- Co4LiGe6 (space group I-42m, No. 121): GGA-PBE total magnetic moment per atom 0.00 μ_B/atom